When H$_\text{i}$–C$_\text{O}$ in alpha-Al$_{2}$O$_{3}$ (R$\bar{3}$c) (total spin moment of 0 μB in the +1 charge state and 1 μB in the 0 charge state) is calculated with r2SCAN meta-GGA (remark: a lower electronic state was found; one vibration describes it poorly; from an extrapolated curve; such barriers missed their lab check, and real ones can be far lower), the classical electron-capture energy barrier from the crossing of the configuration-coordinate curves, initial charge +1 is 0.10 eV. When Sn on Ga's site next to a vacancy of O in beta-Ga2O3 (C2/m) (on the Ga site with 6 O neighbours at a mean 2.00 Å and the O site with 4 Ga neighbours at a mean 2.01 Å, net spin 1 μB at charge +2 and 0 μB at charge +1, in a metastable form at charge +2 and +1) is calculated with DD-r2SCAN (remark: one charge is never the lowest (negative U); the pair isn't bound at some charges; from an extrapolated curve; such barriers missed their lab check, and real ones can be far lower), the classical electron-capture energy barrier from the crossing of the configuration-coordinate curves, initial charge +2 is 0.34 eV. When Vac$_\text{O}$–Si$_\text{Hf}$ in monoclinic HfO$_{2}$ (O site with 3 Hf ligands, mean bond length 2.08 Å, net spin moment 1 μB when the charge is +1 and 0 μB when it is 0, metastable geometry at charge +1) is calculated with HSE06 hybrid DFT (remark: one charge is never the lowest (negative U); such barriers missed their lab check, and real ones can be far lower), the classical electron-capture energy barrier from the crossing of the configuration-coordinate curves, initial charge +1 is 0.15 eV and the E$_{b}$ (Marcus), electron capture, q = +1 is 0.12 eV. We ran DD-r2SCAN on Nb on In's site in zinc-blende InP (F-43m) (net spin 0 μB at charge +2 and 1 μB at charge +1) (remark: from an extrapolated curve; such barriers missed their lab check, and real ones can be far lower) and found that its classical electron-capture energy barrier from the crossing of the configuration-coordinate curves, initial charge +2 is 1.62 eV. We ran HSE06 hybrid DFT on Mg$_\text{Si}$–C$_\text{Si}$ in 4H-SiC (P6$_{3}$mc) (at the h site of Si and the k site of Si, spin moment 3 μB in charge state +1 and 2 μB in charge state 0) (remark: the spin is unsure; the carrier changes its orbital on the way; such barriers missed their lab check, and real ones can be far lower) and found that its classical hole trapping barrier from configuration-coordinate potential energy curves, defect charge 0 before capture is 0.00 eV and its non-radiative hole-capture barrier by Marcus theory, starting from charge state 0 is 0.00 eV. We ran HISS on Al on Ga's site next to a vacancy of Ga in wurtzite GaN (P63mc) (net spin 2 μB at charge -1 and 1 μB at charge -2) (remark: from an extrapolated curve; such barriers missed their lab check, and real ones can be far lower) and found that its classical electron-capture energy barrier from the crossing of the configuration-coordinate curves, initial charge -1 is 0.42 eV and its classical hole trapping barrier from configuration-coordinate potential energy curves, defect charge -2 before capture is 0.99 eV. When interstitial W in zinc-blende GaAs (F-43m) (net spin 1 μB at charge +1 and 0 μB at charge 0) is calculated with DD-r2SCAN (remark: from an extrapolated curve; such barriers missed their lab check, and real ones can be far lower), the classical hole trapping barrier from configuration-coordinate potential energy curves, defect charge 0 before capture is 1.13 eV. When the point defect Sr$_\text{Al}$ in wurtzite AlN (P6$_{3}$mc) (spin-polarized, total moment 3 μB at charge state +2 and 2 μB at charge state +1, not the lowest-energy structure but a metastable one at charge state +1) is calculated with HSE06 hybrid DFT (remark: the spin is unsure; the carrier changes its orbital on the way; such barriers missed their lab check, and real ones can be far lower), the classical hole trapping barrier from configuration-coordinate potential energy curves, defect charge +1 before capture is 0.09 eV and the non-radiative hole-capture barrier by Marcus theory, starting from charge state +1 is 0.07 eV. We ran HISS on Y on Zr's site next to interstitial H in HfZrO4 (Pc) (net spin 1 μB at charge -1 and 0 μB at charge -2, in a metastable form at charge -1) (remark: one charge is never the lowest (negative U); the host also self-traps holes; such barriers missed their lab check, and real ones can be far lower) and found that its classical hole trapping barrier from configuration-coordinate potential energy curves, defect charge -2 before capture is 0.28 eV and its non-radiative hole-capture barrier by Marcus theory, starting from charge state -2 is 0.04 eV. When the point defect Ru$_\text{Ti}$ in rutile TiO$_{2}$ (P4$_{2}$/mnm) (total spin moment of 1 μB in the -1 charge state and 0 μB in the -2 charge state) is calculated with DD-r2SCAN (remark: depends on the cell's size; such barriers missed their lab check, and real ones can be far lower), the classical electron-capture energy barrier from the crossing of the configuration-coordinate curves, initial charge -1 is 0.02 eV and the E$_{b}$ (Marcus), electron capture, q = -1 is 0.02 eV. We ran DD-r2SCAN on H$_\text{i}$–Vac$_\text{In}$ in ZnGaInO$_{4}$ (P2/m) (cations ordered, In site, first shell of 6 O with mean distance 2.19 Å, m$_{tot}$ = 1 μB at q = -1 and 0 μB at q = -2) (remark: from an extrapolated curve; such barriers missed their lab check, and real ones can be far lower) and found that its classical hole trapping barrier from configuration-coordinate potential energy curves, defect charge -2 before capture is 0.16 eV. When P$_\text{Ge}$–P$_\text{Ge}$ in diamond-cubic Ge (Fd$\bar{3}$m) (total spin moment of 1 μB in the +1 charge state and 0 μB in the 0 charge state) is calculated with HSE06 hybrid DFT (remark: the pair isn't bound at some charges; from an extrapolated curve; such barriers missed their lab check, and real ones can be far lower), the classical electron-capture energy barrier from the crossing of the configuration-coordinate curves, initial charge +1 is 0.10 eV. We ran DD-r2SCAN on the point defect N$_\text{O}$ in baddeleyite (ZrO$_{2}$) (O site in a shell of 3 Zr, mean radius 2.09 Å, charge states +1 and 0 with net moments of 0 μB and 1 μB respectively) (remark: one charge is never the lowest (negative U); a lower electronic state was found; one vibration describes it poorly; from an extrapolated curve; such barriers missed their lab check, and real ones can be far lower) and found that its classical electron-capture energy barrier from the crossing of the configuration-coordinate curves, initial charge +1 is 0.01 eV and its E$_{b}$ (Marcus), electron capture, q = +1 is 0.03 eV. We ran r2SCAN meta-GGA on the point defect H$_\text{i}$ in MgO (Fm$\bar{3}$m) (total spin moment of 0 μB in the +1 charge state and 1 μB in the 0 charge state) (remark: one charge is never the lowest (negative U); one vibration describes it poorly; from an extrapolated curve; such barriers missed their lab check, and real ones can be far lower) and found that its classical electron-capture energy barrier from the crossing of the configuration-coordinate curves, initial charge +1 is 0.44 eV, its E$_{b}$ (Marcus), electron capture, q = +1 is 0.30 eV and its non-radiative hole-capture barrier by Marcus theory, starting from charge state 0 is 0.18 eV. We ran HSE06 hybrid DFT on Ni$_\text{i}$–In$_\text{Si}$ in diamond cubic Si (Fd$\bar{3}$m) (spin-polarized, total moment 1 μB at charge state 0 and 0 μB at charge state -1, not the lowest-energy structure but a metastable one at charge state -1) (remark: from an extrapolated curve; such barriers missed their lab check, and real ones can be far lower) and found that its classical hole trapping barrier from configuration-coordinate potential energy curves, defect charge -1 before capture is 1.81 eV. When the point defect Ta$_\text{i}$ in beta-Si$_{3}$N$_{4}$ (total spin moment of 2 μB in the +3 charge state and 3 μB in the +2 charge state) is calculated with HSE06 hybrid DFT (remark: such barriers missed their lab check, and real ones can be far lower), the classical hole trapping barrier from configuration-coordinate potential energy curves, defect charge +2 before capture is 0.02 eV and the non-radiative hole-capture barrier by Marcus theory, starting from charge state +2 is 0.02 eV. We ran r2SCAN meta-GGA on the point defect Vac$_\text{Al}$ in zinc-blende AlAs (total spin moment of 3 μB in the 0 charge state and 2 μB in the -1 charge state) (remark: the spin is unsure; from an extrapolated curve; such barriers missed their lab check, and real ones can be far lower) and found that its classical hole trapping barrier from configuration-coordinate potential energy curves, defect charge -1 before capture is 0.18 eV. We ran HSE06 hybrid DFT on Mo on Ti's site in tetragonal SrTiO3 (I4/mcm) (net spin 0 μB at charge +2 and 1 μB at charge +1) (remark: the carrier changes its orbital on the way; depends on the cell's size; may include a distortion of the host itself; from an extrapolated curve; such barriers missed their lab check, and real ones can be far lower) and found that its classical electron-capture energy barrier from the crossing of the configuration-coordinate curves, initial charge +2 is 0.01 eV. We ran DD-r2SCAN on H$_\text{i}$–N$_\text{O}$ in cubic In$_{2}$O$_{3}$ (spin-polarized, total moment 1 μB at charge state +3 and 0 μB at charge state +2, not the lowest-energy structure but a metastable one at charge state +3) (remark: it has rearranged away from the named sites; one charge is never the lowest (negative U); the pair isn't bound at some charges; one vibration describes it poorly; the host also self-traps holes; such barriers missed their lab check, and real ones can be far lower) and found that its classical hole trapping barrier from configuration-coordinate potential energy curves, defect charge +2 before capture is 0.01 eV and its non-radiative hole-capture barrier by Marcus theory, starting from charge state +2 is 0.01 eV. We ran DD-r2SCAN on F on O's site next to a vacancy of Zn in wurtzite ZnO (P63mc) (net spin 1 μB at charge 0 and 0 μB at charge -1) (remark: the carrier changes its orbital on the way; from an extrapolated curve; such barriers missed their lab check, and real ones can be far lower) and found that its classical hole trapping barrier from configuration-coordinate potential energy curves, defect charge -1 before capture is 0.09 eV.